Simulation summary

GGA-PBEsol predicts that tetragonal BrClCuH4O4Pb2 (P4mm, #99) has a density of 5.656 g/cm³, an average nearest-neighbour interatomic distance of 1.515 Å, an a-axis lattice constant of 5.853 Å, a cell length c of 5.666 Å, a mean nearest-neighbor distance d_NN(Cl) of 2.274 Å and a mean nearest-neighbor distance d_NN(Br) of 2.618 Å.
r²SCAN gives Sn3Si2Ge11 (Pm) a density of 5.102 g/cm³, an average nearest-neighbour interatomic distance of 2.470 Å, an a-axis lattice constant of 7.113 Å, a lattice parameter b of 4.108 Å, a cell length c of 13.49 Å and a cell angle beta (conventional cell) of 90.02 deg.
rev-vdW-DF2 gives monoclinic Mo3PtSSe4Te3 (Pm, #6) a density of 7.449 g/cm³, an average nearest-neighbour interatomic distance of 2.545 Å, an a-axis lattice constant of 5.827 Å, a lattice parameter b of 3.452 Å, a cell length c of 13.63 Å and a cell angle beta (conventional cell) of 99.28 deg.
DFT-LDA gives rhombohedral Ga2InO6Sc (R3, #146) a density of 6.227 g/cm³, an average nearest-neighbour interatomic distance of 1.955 Å, an a-axis lattice constant of 5.175 Å, a cell length c of 13.63 Å, a mean nearest-neighbour (NN) distance of indium for a coordination number of 6 of 2.164 Å and a mean nearest-neighbour (NN) distance of gallium for a coordination number of 6 of 2.002 Å.
GGA-PBEsol predicts that tetragonal AlBP2 (P-4m2, #115) has a density of 2.637 g/cm³, an average nearest-neighbour interatomic distance of 2.110 Å, a mean nearest-neighbour (NN) distance of boron for a coordination number of 4 of 2.043 Å and a mean nearest-neighbour (NN) distance of aluminum for a coordination number of 4 of 2.313 Å.
GGA-PBE gives cubic CoRu3 (Pm-3m, #221) a density of 11.57 g/cm³, an average nearest-neighbour interatomic distance of 2.639 Å, an a-axis lattice constant of 3.732 Å, a mean nearest-neighbour (NN) distance of cobalt for a coordination number of 12 of 2.639 Å and a mean nearest-neighbour (NN) distance of ruthenium for a coordination number of 12 of 2.639 Å.
GGA-PBEsol predicts that orthorhombic Ge3SSe3Sn3Te2 (Amm2, #38) has a density of 5.988 g/cm³, an average nearest-neighbour interatomic distance of 2.720 Å, an a-axis lattice constant of 5.859 Å, a lattice parameter b of 5.875 Å, a cell length c of 17.69 Å and a mean nearest-neighbour (NN) distance of tellurium for a coordination number of 6 of 2.981 Å.
GGA-PBEsol predicts that monoclinic CdMg2Te5Zn2 (Pm, #6) has a density of 4.929 g/cm³, an average nearest-neighbour interatomic distance of 2.693 Å, an a-axis lattice constant of 7.755 Å, a lattice parameter b of 4.446 Å, a cell length c of 18.38 Å and a cell angle beta (conventional cell) of 98.62 deg.
DFT-LDA gives trigonal Cd2Hg3PbS3Se3 (P31m, #157) a density of 6.948 g/cm³, an average nearest-neighbour interatomic distance of 2.554 Å, an a-axis lattice constant of 7.446 Å, a cell length c of 6.803 Å, a mean nearest-neighbour (NN) distance of cadmium for a coordination number of 4 of 2.513 Å and a mean nearest-neighbour (NN) distance of lead for a coordination number of 4 of 2.832 Å.
r²SCAN predicts that monoclinic Ag2CoCu4Ni (Pm, #6) has a density of 9.439 g/cm³, an average nearest-neighbour interatomic distance of 2.536 Å, a mean nearest-neighbour (NN) distance of cobalt for a coordination number of 12 of 2.638 Å and a mean nearest-neighbour (NN) distance of nickel for a coordination number of 12 of 2.632 Å.
DFT-LDA gives Cs3KCl4 (Im-3m) a density of 4.029 g/cm³, an average nearest-neighbour interatomic distance of 3.385 Å, an a-axis lattice constant of 7.818 Å, a mean nearest-neighbour (NN) distance of cesium for a coordination number of 8 of 3.385 Å and a mean nearest-neighbour (NN) distance of potassium for a coordination number of 8 of 3.385 Å.
GGA-PBEsol predicts that HfSi2N4 (Pm) has a density of 5.642 g/cm³, an average nearest-neighbour interatomic distance of 1.777 Å, a lattice parameter b of 3.057 Å, a cell length c of 7.897 Å, a cell angle beta (conventional cell) of 115.0 deg and a mean nearest-neighbour (NN) distance of hafnium for a coordination number of 4 of 2.008 Å.
GGA-PBE gives tetragonal HfO8Si2Zr (I-4, #82) a density of 6.262 g/cm³, an average nearest-neighbour interatomic distance of 1.754 Å, an a-axis lattice constant of 4.771 Å, a cell length c of 10.58 Å and a mean nearest-neighbour (NN) distance of silicon for a coordination number of 4 of 1.675 Å.
GGA-PBEsol gives cubic Cd8SSeTe6 (F-43m, #216) a density of 5.732 g/cm³, an average nearest-neighbour interatomic distance of 2.687 Å, an a-axis lattice constant of 12.72 Å, a mean nearest-neighbour (NN) distance of selenium for a coordination number of 4 of 2.664 Å and a mean nearest-neighbour (NN) distance of sulfur for a coordination number of 4 of 2.583 Å.
GGA-PBEsol predicts that monoclinic S3SeSi2 (C2, #5) has a density of 2.829 g/cm³, an average nearest-neighbour interatomic distance of 2.170 Å, an a-axis lattice constant of 10.27 Å, a lattice parameter b of 5.525 Å, a cell length c of 5.629 Å and a cell angle beta (conventional cell) of 121.8 deg.
GGA-PBE predicts that cubic Cu4Sc3Y (Im-3m, #229) has a density of 5.432 g/cm³, an average nearest-neighbour interatomic distance of 2.873 Å, an a-axis lattice constant of 6.636 Å, a mean nearest-neighbour (NN) distance of yttrium for a coordination number of 8 of 2.873 Å and a mean nearest-neighbour (NN) distance of scandium for a coordination number of 8 of 2.873 Å.
GGA-PBE gives monoclinic Al3N3PY (Cm, #8) a density of 3.517 g/cm³, an average nearest-neighbour interatomic distance of 1.992 Å, an a-axis lattice constant of 12.10 Å, a lattice parameter b of 3.455 Å, a cell length c of 5.858 Å and a cell angle beta (conventional cell) of 110.6 deg.
GGA-PBE predicts that rhombohedral MgO6Sn2Zn (R3, #146) has a density of 5.955 g/cm³, an average nearest-neighbour interatomic distance of 2.047 Å, an a-axis lattice constant of 5.328 Å, a cell length c of 14.40 Å, a mean nearest-neighbour (NN) distance of zinc for a coordination number of 3 of 2.022 Å and a mean nearest-neighbour (NN) distance of magnesium for a coordination number of 3 of 2.080 Å.
GGA-PBEsol predicts that rhombohedral perovskite AlLaO3 has a density of 6.583 g/cm³, an average nearest-neighbour interatomic distance of 2.016 Å, an a-axis lattice constant of 5.353 Å, a cell length c of 13.05 Å and a mean nearest-neighbour (NN) distance of lanthanum for a coordination number of 6 of 2.578 Å. As measured, AlLaO3 (R-3c) has a density of 6.51 g/cm³ (rhombohedral perovskite) and a = 3.78 Å (perovskite).
GGA-PBE gives cubic Fe3NiO4 (Pm-3m, #221) a density of 6.090 g/cm³, an average nearest-neighbour interatomic distance of 2.147 Å, an a-axis lattice constant of 4.293 Å, a mean nearest-neighbour (NN) distance of iron for a coordination number of 6 of 2.147 Å and a mean nearest-neighbour (NN) distance of nickel for a coordination number of 6 of 2.147 Å.
GGA-PBEsol gives rhombohedral HfMg2O6Sn (R3, #146) a density of 6.532 g/cm³, an average nearest-neighbour interatomic distance of 2.034 Å, an a-axis lattice constant of 5.250 Å, a cell length c of 14.12 Å and a mean nearest-neighbour (NN) distance of magnesium for a coordination number of 3 of 2.043 Å.
GGA-PBE gives monoclinic Li3NaNb2O12Ta2 (Cm, #8) a density of 4.319 g/cm³, an average nearest-neighbour interatomic distance of 1.915 Å, an a-axis lattice constant of 13.47 Å, a lattice parameter b of 6.878 Å, a cell length c of 7.733 Å and a cell angle beta (conventional cell) of 122.8 deg.
GGA-PBE predicts that tetragonal AlNi (P4/mmm, #123) (remark: doubtful) has a density of 5.875 g/cm³, an average nearest-neighbour interatomic distance of 2.506 Å, a mean nearest-neighbour (NN) distance of nickel for a coordination number of 12 of 2.632 Å and a mean nearest-neighbour (NN) distance of aluminum for a coordination number of 12 of 2.632 Å. When AlNi (Pm-3m) is measured, the density is 5.86 g/cm³.
GGA-PBE predicts that tetragonal CHf2N (P4/mmm, #123) has a density of 13.09 g/cm³, an average nearest-neighbour interatomic distance of 2.294 Å, a mean nearest-neighbour (NN) distance of carbon for a coordination number of 6 of 2.299 Å and a mean nearest-neighbour (NN) distance of nitrogen for a coordination number of 6 of 2.299 Å.
GGA-PBEsol predicts that monoclinic Cs2KRbS6 (Cm, #8) has a density of 3.197 g/cm³, an average nearest-neighbour interatomic distance of 2.569 Å, an a-axis lattice constant of 10.24 Å, a lattice parameter b of 7.630 Å, a cell length c of 7.749 Å and a cell angle beta (conventional cell) of 90.32 deg.
GGA-PBE gives AlIn3Ga4O12 (P-3m1) a density of 6.062 g/cm³, an average nearest-neighbour interatomic distance of 2.001 Å, an a-axis lattice constant of 3.307 Å, a cell length c of 24.37 Å, a mean nearest-neighbour (NN) distance of indium for a coordination number of 6 of 2.203 Å and a mean nearest-neighbour (NN) distance of aluminum for a coordination number of 6 of 2.096 Å.
r²SCAN gives triclinic Cd2HgMg2Se3Te2 (P1, #1) a density of 5.255 g/cm³, an average nearest-neighbour interatomic distance of 2.647 Å, an a-axis lattice constant of 6.258 Å, a lattice parameter b of 7.630 Å, a cell length c of 7.673 Å and a mean nearest-neighbour (NN) distance of tellurium for a coordination number of 4 of 2.802 Å.
GGA-PBEsol predicts that BaSr3Cl8 (Pm-3m) has a density of 3.316 g/cm³, an average nearest-neighbour interatomic distance of 3.017 Å, an a-axis lattice constant of 6.996 Å, a mean nearest-neighbour (NN) distance of strontium for a coordination number of 8 of 3.010 Å and a mean nearest-neighbour (NN) distance of barium for a coordination number of 8 of 3.088 Å.
GGA-PBE gives monoclinic Cd5HgS3SeTe2 (Pm, #6) a density of 5.499 g/cm³, an average nearest-neighbour interatomic distance of 2.631 Å, an a-axis lattice constant of 7.607 Å, a lattice parameter b of 4.405 Å, a cell length c of 10.75 Å and a cell angle beta (conventional cell) of 90.32 deg.
GGA-PBEsol gives trigonal K3NaO6Se2 (P-3, #147) a density of 3.185 g/cm³, an average nearest-neighbour interatomic distance of 2.035 Å, an a-axis lattice constant of 5.970 Å, a cell length c of 6.659 Å and a mean nearest-neighbour (NN) distance of selenium for a coordination number of 3 of 1.715 Å.
GGA-PBE gives CsK3Pt2C4 (P3m1) a density of 4.362 g/cm³, an average nearest-neighbour interatomic distance of 2.166 Å, an a-axis lattice constant of 5.372 Å, a cell length c of 10.49 Å, a mean nearest-neighbour (NN) distance of cesium for a coordination number of 15 of 3.668 Å and a mean nearest-neighbour (NN) distance of potassium for a coordination number of 15 of 3.657 Å.
GGA-PBE gives orthorhombic BaHfO6SrTi (Pmmm, #47) a density of 6.714 g/cm³, an average nearest-neighbour interatomic distance of 2.179 Å, an a-axis lattice constant of 4.094 Å, a lattice parameter b of 5.749 Å, a cell length c of 5.751 Å and a mean nearest-neighbour (NN) distance of titanium for a coordination number of 5 of 1.994 Å.